Relaxed structures from a DFT study of these cases:
- methoxo(methyl)bis(methylcyclopentadienyl)hafnium adsorbed on α-cristobalite SiO2(101) with 4.9 single silanols per nm²
- the reaction O-H* + Hf(MeCp)2Me(OMe) → O-Hf(MeCp)2Me* + MeOH (Hf(MeCp)2Me(OMe) = methoxo(methyl)bis(methylcyclopentadienyl)hafnium) on α-cristobalite SiO2(101) with 4.9 single silanols per nm²
- the reaction O-H* + Hf(MeCp)2Me(OMe) → O-Hf(MeCp)2(OMe)* + CH4 (Hf(MeCp)2Me(OMe) = methoxo(methyl)bis(methylcyclopentadienyl)hafnium) on α-cristobalite SiO2(101) with 4.9 single silanols per nm²

They can include metastable forms and reference structures, such as a clean host or a free molecule. Learned potentials proposed many of the starting structures, and made any amorphous part.

A slab (C14H36HfO65Si32), relaxed in r2SCAN+rVV10 with the first 40 atoms held:
148
Lattice="12.8567 0 0 -2.0524 12.6918 0 0 0 30" pbc="T T F"
H 7.08 2.814 6
H 3.353 5.987 6
H -0.375 9.16 6
H 8.755 12.333 6
H 1.73 0.184 6.474
H 10.859 3.357 6.474
H 7.132 6.53 6.474
H 3.405 9.703 6.474
O 5.86 1.102 7.332
O 2.133 4.275 7.332
O 11.262 7.448 7.332
O 7.535 10.621 7.332
Si 6.589 2.542 7.355
Si 2.862 5.715 7.355
Si -0.866 8.888 7.355
Si 8.264 12.061 7.355
Si 2.254 0.294 7.843
O 9.266 0.518 7.774
Si 11.383 3.467 7.843
O 5.539 3.691 7.774
Si 7.656 6.64 7.843
O 1.812 6.864 7.774
Si 3.929 9.813 7.843
O 10.942 10.037 7.774
O 0 2.816 7.898
O 9.129 5.989 7.898
O 5.402 9.162 7.898
O 1.675 12.335 7.898
Si 5.232 0.017 8.345
O 2.383 1.84 8.29
Si 1.505 3.19 8.345
O 11.512 5.013 8.29
Si 10.634 6.363 8.345
O 7.785 8.186 8.29
Si 6.907 9.536 8.345
O 4.058 11.358 8.29
O 7.806 2.577 8.414
O 4.078 5.75 8.414
O 0.351 8.923 8.414
O 9.48 12.096 8.414
Si 5.373 4.892 8.849
Si 1.648 8.066 8.845
Si 9.105 1.723 8.859
O 10.411 2.672 8.864
O 6.68 5.843 8.867
O 2.954 9.018 8.864
Si 10.781 11.238 8.855
O -0.774 12.195 8.863
O 5.266 0.652 9.828
O 1.535 3.832 9.819
O 10.671 6.977 9.836
O 6.946 10.146 9.839
O 5.138 4.314 10.339
O 1.416 7.489 10.331
O 8.91 1.201 10.38
O 10.602 10.675 10.359
O 0.079 2.158 11.229
O 9.199 5.32 11.248
O 1.764 11.667 11.233
Si 4.6 0.39 11.269
Si 0.858 3.58 11.254
Si 10.015 6.723 11.286
O 5.47 8.508 11.275
Si 6.303 9.897 11.296
O 3.582 1.595 11.61
O -0.161 4.781 11.587
O 9.009 7.943 11.61
O 5.299 11.124 11.617
Si 1.934 7.685 11.849
Si 9.373 1.389 11.923
Si 5.637 4.503 11.864
Si 11.073 10.88 11.897
O 7.104 3.862 12.048
O 3.397 7.028 12.007
O 10.849 0.784 12.15
O -0.306 10.277 12.14
O 2.08 9.247 12.237
O 5.764 6.06 12.272
O -1.686 12.447 12.284
O 5.756 0.394 12.404
Si 12.402 1.139 12.378
O 9.46 2.936 12.394
O 2.023 3.593 12.375
Si 8.62 4.323 12.388
O 11.167 6.713 12.421
Si 4.918 7.436 12.356
O 7.453 9.883 12.43
Si 1.248 10.624 12.37
Si 3.33 2.725 12.741
O 4.609 3.715 12.843
Si -0.339 5.889 12.764
O 0.894 6.931 12.822
Si 8.798 9.042 12.785
O 10.027 10.096 12.841
Si 5.035 12.236 12.759
O 8.332 0.571 12.858
O -0.247 1.852 13.834
O 8.746 5.153 13.768
O 5.07 8.128 13.82
O 1.487 11.292 13.839
H 0.665 1.866 14.159
O 2.948 2.025 14.162
H -0.597 4.204 14.189
O -0.426 5.152 14.203
H 8.668 7.326 14.174
O 8.641 8.293 14.213
H 2.397 11.263 14.163
O 4.715 11.499 14.179
H 5.06 10.603 14.285
H 3.401 1.209 14.4
H 6.628 2.79 14.464
H 5.355 7.538 14.536
H 8.691 4.762 14.674
H 6.102 5.446 14.776
H 9.137 1.93 15.271
C 6.436 2.601 15.511
H 8.546 0.344 15.745
H 4.399 3.463 15.794
C 6.088 5.836 15.796
H 6.655 6.776 15.82
H 10.631 5.402 15.903
C 8.653 1.379 16.078
H 10.741 3.648 16.122
H 5.048 6.042 16.072
C 5.255 2.962 16.216
O 8.856 4.448 16.331
C 7.317 1.954 16.405
C 10.251 4.559 16.483
H 9.315 1.388 16.946
H 8.595 7.598 17.013
Hf 7.09 4.369 17.2
H 10.523 4.701 17.533
C 5.408 2.552 17.553
C 6.695 1.959 17.679
H 9.902 6.961 18.011
C 8.874 7.322 18.033
H 5.948 7.166 18.206
H 4.686 2.677 18.345
H 7.114 1.527 18.576
C 7.951 6.301 18.616
C 6.538 6.369 18.632
H 8.857 8.237 18.629
C 8.312 5.095 19.269
C 6.031 5.224 19.29
H 9.322 4.741 19.419
H 4.99 5 19.461
C 7.134 4.432 19.687
H 7.088 3.496 20.22

A slab (C14H36HfO65Si32), relaxed in r2SCAN+rVV10 with the first 40 atoms held:
148
Lattice="12.8567 0 0 -2.0524 12.6918 0 0 0 30" pbc="T T F"
H 7.08 2.814 6
H 3.353 5.987 6
H -0.375 9.16 6
H 8.755 12.333 6
H 1.73 0.184 6.474
H 10.859 3.357 6.474
H 7.132 6.53 6.474
H 3.405 9.703 6.474
O 5.86 1.102 7.332
O 2.133 4.275 7.332
O 11.262 7.448 7.332
O 7.535 10.621 7.332
Si 6.589 2.542 7.355
Si 2.862 5.715 7.355
Si -0.866 8.888 7.355
Si 8.264 12.061 7.355
Si 2.254 0.294 7.843
O 9.266 0.518 7.774
Si 11.383 3.467 7.843
O 5.539 3.691 7.774
Si 7.656 6.64 7.843
O 1.812 6.864 7.774
Si 3.929 9.813 7.843
O 10.942 10.037 7.774
O 0 2.816 7.898
O 9.129 5.989 7.898
O 5.402 9.162 7.898
O 1.675 12.335 7.898
Si 5.232 0.017 8.345
O 2.383 1.84 8.29
Si 1.505 3.19 8.345
O 11.512 5.013 8.29
Si 10.634 6.363 8.345
O 7.785 8.186 8.29
Si 6.907 9.536 8.345
O 4.058 11.358 8.29
O 7.806 2.577 8.414
O 4.078 5.75 8.414
O 0.351 8.923 8.414
O 9.48 12.096 8.414
Si 9.103 1.722 8.84
O 10.409 2.672 8.865
Si 5.379 4.892 8.85
O 6.679 5.85 8.862
Si 1.648 8.063 8.857
O 2.953 9.017 8.865
Si 10.78 11.241 8.858
O -0.772 12.191 8.864
O 5.256 0.638 9.832
O 1.55 3.805 9.834
O 10.688 7.008 9.819
O 6.906 10.155 9.842
O 8.865 1.148 10.325
O 5.203 4.298 10.34
O 1.437 7.497 10.356
O 10.582 10.717 10.378
O 0.091 2.136 11.249
O 9.193 5.341 11.189
Si 10.003 6.741 11.246
O 1.739 11.658 11.244
Si 4.579 0.385 11.27
Si 0.892 3.546 11.281
O 5.429 8.534 11.292
Si 6.247 9.93 11.298
O 3.565 1.595 11.601
O -0.134 4.758 11.584
O 8.989 7.956 11.562
O 5.28 11.165 11.669
Si 9.383 1.373 11.835
Si 5.672 4.525 11.873
Si 1.906 7.676 11.899
Si 11.039 10.903 11.923
O 10.834 0.696 12.016
O 7.149 3.921 12.133
O 3.377 7.056 12.114
O 9.548 2.937 12.206
O 5.783 6.097 12.22
O -0.347 10.29 12.159
Si 8.698 4.303 12.338
O 2.01 9.238 12.301
O 5.72 0.386 12.413
Si 12.348 1.149 12.388
O 2.039 3.555 12.419
O 11.141 6.724 12.393
Si 4.915 7.449 12.389
O 7.42 9.897 12.42
Si 1.208 10.634 12.389
O -1.734 12.446 12.399
Si -0.39 5.856 12.745
Si 8.754 9.042 12.733
O 8.327 0.654 12.82
Si 3.381 2.712 12.769
O 4.623 3.749 12.818
O 0.859 6.88 12.845
O 9.994 10.075 12.849
Si 5.035 12.31 12.794
O 12.441 1.969 13.772
O 8.947 5 13.796
O 1.422 11.34 13.849
O 5.068 8.045 13.888
H 9.859 4.955 14.12
O -0.732 5.079 14.136
O 8.5 8.267 14.147
H 3.245 1.02 14.197
O 3.241 1.984 14.209
H -0.464 4.147 14.167
H 8.716 7.326 14.175
H 5.963 8.173 14.22
H 2.303 11.262 14.236
H 8.269 12.194 14.202
O 4.765 11.69 14.267
H 12.346 1.543 14.676
H 10.174 2.206 14.846
H 5.527 11.458 14.813
H 8.457 2.207 15.239
C 7.895 12.129 15.214
H 10.543 9.867 15.268
C 9.452 1.967 15.626
H 7.959 9.933 15.612
H -0.421 11.693 15.771
C 9.52 0.529 16.019
C 7.716 10.928 15.952
O 12.37 1.142 16.212
H 1.538 1.619 16.169
C 10.813 10.246 16.242
H 0.427 2.981 16.354
H 9.645 2.618 16.48
C -1.037 11.204 16.513
C 0.607 1.941 16.642
Hf 9.559 12.193 17.073
C 7.221 11.277 17.227
C 7.074 12.685 17.265
C 10.258 9.845 17.485
H 9.47 9.119 17.622
H 0.719 1.904 17.728
C -0.977 11.42 17.907
H 2.625 0.211 17.952
H 7.007 10.594 18.036
H 8.771 0.569 18.106
C 10.894 10.584 18.502
C 0.022 12.258 18.635
H 10.931 1.413 19.008
C 11.413 0.433 19.107
H 0.747 11.616 19.142
H 1.612 0.193 19.4
H 12.38 0.594 19.593
H 10.687 10.523 19.56
H 8.75 12.544 19.806

A slab (C14H36HfO65Si32), relaxed in r2SCAN+rVV10 with the first 40 atoms held:
148
Lattice="12.8567 0 0 -2.0524 12.6918 0 0 0 30" pbc="T T F"
H 7.08 2.814 6
H 3.353 5.987 6
H -0.375 9.16 6
H 8.755 12.333 6
H 1.73 0.184 6.474
H 10.859 3.357 6.474
H 7.132 6.53 6.474
H 3.405 9.703 6.474
O 5.86 1.102 7.332
O 2.133 4.275 7.332
O 11.262 7.448 7.332
O 7.535 10.621 7.332
Si 6.589 2.542 7.355
Si 2.862 5.715 7.355
Si -0.866 8.888 7.355
Si 8.264 12.061 7.355
Si 2.254 0.294 7.843
O 9.266 0.518 7.774
Si 11.383 3.467 7.843
O 5.539 3.691 7.774
Si 7.656 6.64 7.843
O 1.812 6.864 7.774
Si 3.929 9.813 7.843
O 10.942 10.037 7.774
O 0 2.816 7.898
O 9.129 5.989 7.898
O 5.402 9.162 7.898
O 1.675 12.335 7.898
Si 5.232 0.017 8.345
O 2.383 1.84 8.29
Si 1.505 3.19 8.345
O 11.512 5.013 8.29
Si 10.634 6.363 8.345
O 7.785 8.186 8.29
Si 6.907 9.536 8.345
O 4.058 11.358 8.29
O 7.806 2.577 8.414
O 4.078 5.75 8.414
O 0.351 8.923 8.414
O 9.48 12.096 8.414
Si 9.108 1.722 8.844
O 10.408 2.678 8.863
Si 5.378 4.891 8.853
O 6.679 5.848 8.863
Si 1.649 8.064 8.854
O 2.953 9.018 8.865
Si 10.78 11.239 8.851
O -0.775 12.194 8.864
O 5.254 0.636 9.836
O 1.53 3.836 9.822
O 10.671 7.013 9.818
O 6.895 10.159 9.839
O 8.93 1.143 10.337
O 5.194 4.301 10.346
O 1.436 7.49 10.349
O 10.587 10.669 10.351
O 0.082 2.161 11.222
O 9.162 5.376 11.203
Si 9.98 6.772 11.247
Si 4.583 0.387 11.279
Si 0.86 3.583 11.262
O 5.445 8.538 11.315
Si 6.242 9.946 11.302
O 1.733 11.668 11.254
O 3.569 1.605 11.603
O -0.168 4.779 11.603
O 8.976 7.993 11.567
O 5.263 11.177 11.662
Si 9.408 1.398 11.86
Si 5.663 4.52 11.882
Si 1.918 7.676 11.885
Si 11.066 10.872 11.885
O 10.867 0.763 12.133
O 7.139 3.916 12.138
O 3.383 7.041 12.095
O -0.328 10.249 12.131
O 9.548 2.97 12.197
O 5.776 6.089 12.236
Si 8.682 4.324 12.346
O 2.045 9.238 12.275
O -1.669 12.438 12.269
O 5.721 0.396 12.426
Si 12.418 1.131 12.364
O 2.018 3.594 12.392
O 11.126 6.764 12.387
Si 4.913 7.447 12.4
O 7.423 9.95 12.413
Si 1.221 10.619 12.387
Si 3.342 2.733 12.745
Si -0.409 5.903 12.747
Si 8.748 9.087 12.737
O 8.335 0.667 12.81
O 4.614 3.729 12.828
O 0.862 6.897 12.834
O 10.002 10.106 12.833
Si 5.044 12.319 12.8
O -0.225 1.823 13.824
O 8.923 5.011 13.807
O 5.029 8.035 13.903
O 1.427 11.302 13.851
H 9.827 4.956 14.149
H 0.661 1.757 14.207
O 2.992 2.02 14.168
O -0.775 5.183 14.163
H 8.73 7.408 14.225
H 5.905 8.234 14.247
O 8.476 8.336 14.156
H 2.254 11.112 14.307
O 4.818 11.699 14.275
H 3.429 1.185 14.366
H -0.36 4.336 14.36
H 8.294 12.076 14.369
H 5.591 11.587 14.846
H 10.363 2.168 14.876
H -1.169 11.996 14.925
H 8.597 2.195 14.984
H 10.134 9.855 15.355
C 7.893 12.111 15.373
C 9.516 1.99 15.54
C -1.366 11.537 15.883
H 7.864 9.957 15.98
C 9.513 0.591 16.057
C 10.679 10.398 16.107
C 7.646 10.987 16.219
H 9.57 2.704 16.363
H 0.654 2.846 16.369
H 2.138 1.113 16.546
H 11.846 3.449 16.542
C -0.253 2.792 16.988
O 12.137 1.493 17.099
C -0.804 11.94 17.122
Hf 9.535 12.349 17.235
C 9.079 0.19 17.334
C 2.216 0.364 17.334
H 1.192 12.68 17.334
C 7.137 11.47 17.436
C 10.695 10.122 17.488
H 0 3.195 17.975
H 10.15 9.334 17.987
H 8.735 0.855 18.111
C -1.315 11.074 18.111
H 2.05 0.865 18.289
H 6.887 10.878 18.303
H -1.099 11.131 19.167
C 9.271 12.375 19.474
H 10.485 0.319 19.773
H 12.224 0.094 19.943
H 9.104 11.388 19.918

A slab (C14H36HfO65Si32), relaxed in r2SCAN+rVV10 with the first 40 atoms held:
148
Lattice="12.8567 0 0 -2.0524 12.6918 0 0 0 30" pbc="T T F"
H 7.08 2.814 6
H 3.353 5.987 6
H -0.375 9.16 6
H 8.755 12.333 6
H 1.73 0.184 6.474
H 10.859 3.357 6.474
H 7.132 6.53 6.474
H 3.405 9.703 6.474
O 5.86 1.102 7.332
O 2.133 4.275 7.332
O 11.262 7.448 7.332
O 7.535 10.621 7.332
Si 6.589 2.542 7.355
Si 2.862 5.715 7.355
Si -0.866 8.888 7.355
Si 8.264 12.061 7.355
Si 2.254 0.294 7.843
O 9.266 0.518 7.774
Si 11.383 3.467 7.843
O 5.539 3.691 7.774
Si 7.656 6.64 7.843
O 1.812 6.864 7.774
Si 3.929 9.813 7.843
O 10.942 10.037 7.774
O 0 2.816 7.898
O 9.129 5.989 7.898
O 5.402 9.162 7.898
O 1.675 12.335 7.898
Si 5.232 0.017 8.345
O 2.383 1.84 8.29
Si 1.505 3.19 8.345
O 11.512 5.013 8.29
Si 10.634 6.363 8.345
O 7.785 8.186 8.29
Si 6.907 9.536 8.345
O 4.058 11.358 8.29
O 7.806 2.577 8.414
O 4.078 5.75 8.414
O 0.351 8.923 8.414
O 9.48 12.096 8.414
Si 1.646 8.066 8.847
Si 10.777 11.238 8.846
Si 9.107 1.718 8.855
O 10.408 2.676 8.863
Si 5.378 4.895 8.86
O 6.683 5.845 8.864
O 2.953 9.016 8.867
O -0.775 12.191 8.864
O 5.28 0.627 9.837
O 1.525 3.822 9.832
O 10.655 7.009 9.82
O 6.956 10.165 9.827
O 1.407 7.495 10.339
O 10.556 10.646 10.328
O 8.926 1.152 10.356
O 5.185 4.366 10.38
O 9.22 5.327 11.236
O 5.495 8.498 11.218
Si 4.633 0.384 11.291
O 0.093 2.161 11.271
Si 0.876 3.575 11.286
Si 9.991 6.752 11.26
Si 6.299 9.907 11.274
O 1.739 11.693 11.273
O 3.639 1.622 11.601
O -0.129 4.786 11.645
O 8.966 7.944 11.614
O 5.282 11.118 11.598
Si 11.073 10.848 11.846
Si 9.406 1.351 11.892
Si 5.656 4.56 11.92
Si 1.931 7.688 11.854
O 3.396 7.039 12.012
O -0.318 10.197 12.017
O 10.88 0.74 12.127
O 7.132 3.954 12.148
O -1.637 12.413 12.212
O 9.506 2.918 12.279
O 2.064 9.246 12.264
O 5.78 0.367 12.428
Si 12.431 1.09 12.381
O 2.05 3.584 12.405
Si 8.687 4.301 12.378
O 5.749 6.113 12.37
O 11.162 6.771 12.374
Si 4.911 7.501 12.354
O 7.448 9.905 12.41
Si 1.204 10.613 12.356
O 8.357 0.572 12.837
Si 3.374 2.722 12.753
Si -0.377 5.932 12.761
O 0.91 6.913 12.849
Si 8.786 9.069 12.775
O 10.034 10.096 12.822
Si 5.073 12.215 12.775
O 4.621 3.749 12.871
O 5.036 8.326 13.738
O 8.896 5.004 13.839
O 1.363 11.297 13.825
O -0.207 1.702 13.87
H 3.381 1.059 14.247
H 0.706 1.728 14.182
O 3.044 1.96 14.158
H 9.802 4.995 14.179
O -0.758 5.293 14.207
H 8.548 7.401 14.219
O 8.659 8.358 14.225
H 4.983 10.495 14.163
O 4.907 11.46 14.199
H 1.75 10.739 14.516
H 4.949 7.844 14.599
H -0.105 4.768 14.678
H 2.545 5.673 14.704
H 2.395 8.665 14.85
H 6.621 6.146 15.026
H 4.656 4.231 15.689
C 2.291 5.691 15.756
H 0.599 7.137 15.831
C 2.603 9.064 15.847
H 3.3 9.904 15.752
C 6.371 6.554 16.01
O 5.032 6.998 16.017
H 7.058 7.377 16.23
H 1.663 9.44 16.268
C 1.277 6.483 16.354
H 3.693 2.994 16.476
C 4.084 4.007 16.59
H 6.273 9.553 16.553
H 6.519 5.761 16.748
C 2.966 4.976 16.777
H 5.161 10.886 16.846
Hf 3.473 7.43 17.152
C 5.76 10.118 17.334
H 4.764 4.009 17.445
C 1.327 6.274 17.746
H 6.529 10.623 17.924
C 2.378 5.355 18.008
C 4.922 9.237 18.203
H 2.998 10.339 18.328
H 0.68 6.73 18.481
H 6.27 7.527 18.645
C 3.586 9.479 18.609
C 5.309 8.003 18.778
H 2.659 4.97 18.977
C 3.151 8.403 19.418
C 4.224 7.482 19.518
H 2.183 8.307 19.885
H 4.225 6.562 20.082

A slab (C14H36HfO65Si32), relaxed in r2SCAN+rVV10 with the first 40 atoms held:
148
Lattice="12.8567 0 0 -2.0524 12.6918 0 0 0 30" pbc="T T F"
H 7.08 2.814 6
H 3.353 5.987 6
H -0.375 9.16 6
H 8.755 12.333 6
H 1.73 0.184 6.474
H 10.859 3.357 6.474
H 7.132 6.53 6.474
H 3.405 9.703 6.474
O 5.86 1.102 7.332
O 2.133 4.275 7.332
O 11.262 7.448 7.332
O 7.535 10.621 7.332
Si 6.589 2.542 7.355
Si 2.862 5.715 7.355
Si -0.866 8.888 7.355
Si 8.264 12.061 7.355
Si 2.254 0.294 7.843
O 9.266 0.518 7.774
Si 11.383 3.467 7.843
O 5.539 3.691 7.774
Si 7.656 6.64 7.843
O 1.812 6.864 7.774
Si 3.929 9.813 7.843
O 10.942 10.037 7.774
O 0 2.816 7.898
O 9.129 5.989 7.898
O 5.402 9.162 7.898
O 1.675 12.335 7.898
Si 5.232 0.017 8.345
O 2.383 1.84 8.29
Si 1.505 3.19 8.345
O 11.512 5.013 8.29
Si 10.634 6.363 8.345
O 7.785 8.186 8.29
Si 6.907 9.536 8.345
O 4.058 11.358 8.29
O 7.806 2.577 8.414
O 4.078 5.75 8.414
O 0.351 8.923 8.414
O 9.48 12.096 8.414
Si 5.38 4.896 8.844
Si 9.106 1.719 8.852
O 10.407 2.675 8.864
O 6.68 5.851 8.863
Si 1.65 8.064 8.853
O 2.952 9.021 8.863
Si 10.778 11.237 8.854
O -0.775 12.191 8.865
O 5.219 0.64 9.839
O 1.526 3.811 9.834
O 10.658 7.008 9.822
O 6.944 10.186 9.818
O 5.205 4.316 10.338
O 1.465 7.474 10.345
O 10.565 10.664 10.349
O 8.911 1.151 10.353
O 0.055 2.151 11.249
O 9.208 5.335 11.224
O 5.431 8.551 11.203
Si 6.25 9.946 11.246
Si 4.565 0.429 11.301
Si 0.851 3.562 11.275
Si 9.987 6.757 11.262
O 1.716 11.712 11.316
O -0.164 4.779 11.598
O 8.959 7.954 11.601
O 5.248 11.169 11.563
O 3.586 1.661 11.661
Si 9.388 1.355 11.887
Si 5.677 4.573 11.862
Si 1.932 7.694 11.882
Si 11.045 10.851 11.886
O 10.852 0.734 12.133
O 7.135 3.94 12.143
O 3.408 7.09 12.139
O -0.348 10.217 12.098
O 5.816 6.145 12.199
O 2.044 9.262 12.236
O 9.507 2.92 12.272
Si 4.951 7.5 12.346
O -1.685 12.414 12.276
O 5.746 0.434 12.412
Si 12.401 1.104 12.385
O 1.989 3.573 12.422
Si 8.688 4.306 12.368
O 11.143 6.769 12.393
O 7.395 9.937 12.388
Si 1.184 10.622 12.4
Si -0.389 5.906 12.742
Si 8.718 9.077 12.746
Si 5.018 12.26 12.735
O 8.326 0.586 12.836
Si 3.363 2.802 12.797
O 4.601 3.842 12.81
O 0.883 6.901 12.827
O 9.988 10.072 12.834
O -0.245 1.793 13.846
O 8.908 4.998 13.828
O 5.191 8.189 13.806
O 1.302 11.209 13.903
H 6.095 8.132 14.149
H 9.8 4.943 14.198
O -0.74 5.188 14.164
O 8.353 8.355 14.161
H 4.994 10.576 14.218
H 2.18 11.407 14.246
O 4.74 11.505 14.151
H 0.589 1.615 14.296
O 3.125 2.179 14.27
H 6.602 2.57 14.356
H -0.311 4.346 14.354
H 8.762 7.504 14.353
H 3.894 2.053 14.844
H 9.949 2.453 14.946
H 6.614 5.347 14.879
H 4.848 5.388 14.972
H 8.401 0.307 15.386
C 6.183 2.598 15.353
C 5.76 5.169 15.534
H 6.13 0.439 15.941
C 9.749 1.999 15.907
C 5.741 3.765 16.037
C 8.941 0.86 16.137
C 5.912 1.468 16.184
H 5.813 5.875 16.364
H 9.736 5.979 16.409
H 11.229 4.248 16.532
H 8.081 6.609 16.567
C 8.825 5.943 17.022
C 10.307 2.411 17.145
O 8.338 4.652 17.137
Hf 7.788 2.815 17.247
C 5.279 3.356 17.301
C 11.275 3.528 17.35
C 5.38 1.943 17.395
H 12.299 3.146 17.398
C 8.953 0.593 17.519
H 9.078 6.348 18.008
H 6.356 12.499 18.023
C 9.795 1.552 18.139
H 4.922 4.017 18.077
H 5.109 1.345 18.251
H 11.081 4.066 18.279
H 10.008 1.616 19.195
C 7.477 2.808 19.48
H 6.632 3.438 19.772
H 7.301 1.814 19.903
H 8.367 3.21 19.976

A slab (C14H36HfO65Si32), relaxed in r2SCAN+rVV10 with the first 40 atoms held:
148
Lattice="12.8567 0 0 -2.0524 12.6918 0 0 0 30" pbc="T T F"
H 7.08 2.814 6
H 3.353 5.987 6
H -0.375 9.16 6
H 8.755 12.333 6
H 1.73 0.184 6.474
H 10.859 3.357 6.474
H 7.132 6.53 6.474
H 3.405 9.703 6.474
O 5.86 1.102 7.332
O 2.133 4.275 7.332
O 11.262 7.448 7.332
O 7.535 10.621 7.332
Si 6.589 2.542 7.355
Si 2.862 5.715 7.355
Si -0.866 8.888 7.355
Si 8.264 12.061 7.355
Si 2.254 0.294 7.843
O 9.266 0.518 7.774
Si 11.383 3.467 7.843
O 5.539 3.691 7.774
Si 7.656 6.64 7.843
O 1.812 6.864 7.774
Si 3.929 9.813 7.843
O 10.942 10.037 7.774
O 0 2.816 7.898
O 9.129 5.989 7.898
O 5.402 9.162 7.898
O 1.675 12.335 7.898
Si 5.232 0.017 8.345
O 2.383 1.84 8.29
Si 1.505 3.19 8.345
O 11.512 5.013 8.29
Si 10.634 6.363 8.345
O 7.785 8.186 8.29
Si 6.907 9.536 8.345
O 4.058 11.358 8.29
O 7.806 2.577 8.414
O 4.078 5.75 8.414
O 0.351 8.923 8.414
O 9.48 12.096 8.414
Si 9.106 1.719 8.85
Si 5.38 4.892 8.849
O 10.407 2.677 8.864
O 6.679 5.851 8.862
Si 1.649 8.062 8.851
O 2.951 9.019 8.864
Si 10.782 11.238 8.854
O -0.775 12.196 8.864
O 5.21 0.67 9.821
O 1.533 3.845 9.817
O 10.646 7.02 9.819
O 6.922 10.168 9.828
O 8.926 1.141 10.349
O 5.223 4.297 10.343
O 1.447 7.455 10.334
O 10.604 10.669 10.356
O 0.062 2.193 11.218
Si 4.579 0.458 11.291
Si 0.852 3.607 11.253
O 9.18 5.397 11.257
Si 9.981 6.807 11.267
O 5.442 8.588 11.316
Si 6.25 9.986 11.282
O 1.749 11.73 11.314
O -0.171 4.814 11.582
O 8.98 8.023 11.616
O 5.265 11.229 11.571
O 3.576 1.672 11.661
Si 9.409 1.38 11.874
Si 5.69 4.568 11.869
Si 1.94 7.679 11.861
Si 11.089 10.895 11.888
O 10.877 0.771 12.146
O 3.405 7.048 12.093
O -0.307 10.272 12.15
O 9.537 2.956 12.214
O 7.149 3.943 12.184
O 5.823 6.142 12.173
O 2.067 9.252 12.182
O -1.649 12.466 12.244
O 5.785 0.505 12.364
Si 12.428 1.149 12.36
O 1.996 3.621 12.393
Si 8.7 4.327 12.375
O 11.148 6.811 12.388
Si 4.934 7.476 12.386
O 7.426 10.014 12.396
Si 1.248 10.626 12.399
Si -0.393 5.934 12.733
Si 3.354 2.83 12.778
O 4.619 3.834 12.831
O 0.886 6.915 12.83
Si 8.745 9.154 12.757
O 10.02 10.145 12.845
Si 5.038 12.314 12.753
O 8.359 0.637 12.856
O -0.192 1.837 13.822
O 8.968 4.951 13.862
O 5.067 8.022 13.903
O 1.48 11.183 13.903
H 9.901 4.977 14.129
O -0.776 5.206 14.143
O 4.731 11.543 14.126
H 0.701 1.775 14.185
H 5.942 8.3 14.197
O 8.409 8.458 14.191
H 2.4 11.221 14.198
O 3.056 2.217 14.251
H -0.371 4.353 14.334
H 8.788 7.591 14.363
H 5.998 1.398 14.53
H 7.824 12.183 14.68
H 9.62 2.366 14.758
H 3.799 2.133 14.864
H 5.043 11.845 15.027
H 9.513 12.519 15.035
H 7.212 3.705 15.14
C 5.99 1.875 15.499
C 8.532 12.364 15.491
C 9.773 2.125 15.799
C 6.63 3.097 15.816
H 3.624 0.172 16.139
H 6.331 10.274 16.128
H 8.593 11.467 16.106
C 10.215 0.871 16.301
H 3.041 11.957 16.475
O 5.525 12.136 16.505
C 5.322 1.392 16.661
C 4.513 0.14 16.775
H 9.336 4.059 16.82
C 9.642 3.026 16.891
C 6.01 10.892 16.972
Hf 7.837 1.325 17.119
C 6.385 3.368 17.18
H 5.213 10.366 17.507
C 10.278 0.989 17.704
C 5.582 2.321 17.695
H 6.743 4.223 17.733
H 6.856 11.017 17.653
H 2.131 12.68 17.804
C 9.931 2.318 18.071
H 10.552 0.198 18.387
H 5.225 2.238 18.71
H 9.891 2.705 19.078
C 7.557 0.82 19.291
H 6.623 0.261 19.418
H 8.372 0.189 19.659
H 7.501 1.686 19.958
